DFT results

Hf2N5TaTi2 [R3m] | PBE | density 10.94 g/cm³ | average nearest-neighbor distance 2.193 Å | unit-cell parameter a 3.117 Å | c-axis lattice parameter 38.09 Å | mean distance d_avg of the 6 nearest atoms from the Ta site 2.208 Å
Al2InN5Sc2 [R-3m], R-3m ordered phase, 25% dissimilar pairs | PBEsol | density 5.286 g/cm³ | average nearest-neighbor distance 2.148 Å | unit-cell parameter a 3.086 Å | c-axis lattice parameter 75.11 Å
Al7As5P2 [R3m] | PBE | density 3.261 g/cm³ | average nearest-neighbor distance 2.437 Å | unit-cell parameter a 4.006 Å | c-axis lattice parameter 68.72 Å | mean distance d_avg of the 4 nearest atoms from the Al site 2.454 Å
wurtzite AlP [P63mc] | PBE | density 2.307 g/cm³ | average nearest-neighbor distance 2.381 Å | unit-cell parameter a 3.886 Å | c-axis lattice parameter 6.380 Å | mean distance d_avg of the 4 nearest atoms from the P site 2.384 Å [lab value: AlP (cubic, F-43m): density = 2.4 g/cm³ (300 K)]
CdI2-type MgI2 [P-3m1] | PBE+D3(BJ) | density 4.594 g/cm³ | average nearest-neighbor distance 2.912 Å | unit-cell parameter a 4.124 Å | c-axis lattice parameter 6.826 Å | mean distance d_avg of the 3 nearest atoms from the I site 2.912 Å [lab value: density = 4.43 g/cm³ (298 K), a = 4.14 Å (CdI2 type)]
AlBP2 [Amm2] | PBE+D3(BJ) | density 2.293 g/cm³ | average nearest-neighbor distance 1.989 Å | unit-cell parameter a 6.551 Å | length of lattice vector b 3.467 Å | c-axis lattice parameter 19.08 Å | mean first-shell distance ⟨R⟩ for the P site 1.985 Å
ZB AsGa, +2% uniaxial strain parallel to [110] | PBE | density 4.952 g/cm³ | average nearest-neighbor distance 2.499 Å | minimum first-shell distance around As 2.499 Å | first-shell As bond distance (max.) 2.516 Å | avg. transverse strain εT -0.437 % [lab value: unstrained AsGa (cubic, F-43m): density = 5.32 g/cm³ (298 K)]
NiSe [P4/nmm] | r2SCAN+rVV10 | density 6.490 g/cm³ | average nearest-neighbor distance 2.332 Å | unit-cell parameter a 3.642 Å | c-axis lattice parameter 5.310 Å | mean distance d_avg of the 8 nearest atoms from the Ni site 2.454 Å [lab value: NiSe (phase not stated): density = 7.2 g/cm³ (300 K)]